Compound  Symmetry  Case  Method  Result
Mg6ZnGa2  P-62m  -  GGA-PBEsol  density of states N(E) averaged over approximately EF ± 0.2 eV 0.458 states/eV per atom
LaIr2Ga2  I4/mmm, #139  -  r2SCAN meta-GGA  density of states N(E) averaged over approximately EF ± 0.2 eV 0.422 states/eV per atom; Hill shear modulus 59.53 GPa; E_Hill 154.5 GPa; elastic stiffness coefficient c11 207.4 GPa; elastic stiffness coefficient c12 99.83 GPa; elastic stiffness coefficient c13 88.05 GPa
V3N  P6322, #182  -  GGA-PBEsol  density of states N(E) averaged over approximately EF ± 0.2 eV 1.140 states/eV per atom
Sr2Zn3Al  P-6m2, #187  +2% biaxial strain in the (11-20) plane  WC  density of states N(E) averaged over approximately EF ± 0.2 eV 0.647 states/eV per atom
YFe  P63/mmc, #194  -  vdW-DF3-opt1  density of states N(E) averaged over approximately EF ± 0.2 eV 1.024 states/eV per atom; ⟨vF⟩ 2.907 10⁵ m/s
TaCo2  Fd-3m  at 3 GPa  GGA-PBEsol  density of states N(E) averaged over approximately EF ± 0.2 eV 1.393 states/eV per atom; spin polarisation near the Fermi level -14.82 %; maximum spin magnetic moment on a single atom 0.291 μB
SrTiSb2  R-3m, #166  -  MS2  density of states N(E) averaged over approximately EF ± 0.2 eV 0.313 states/eV per atom; ⟨vF⟩ 4.594 10⁵ m/s
PtCo4Ni  P3m1  -  r2SCAN meta-GGA  density of states N(E) averaged over approximately EF ± 0.2 eV 0.775 states/eV per atom; spin polarisation near the Fermi level -64.05 %; maximum spin magnetic moment on a single atom 2.055 μB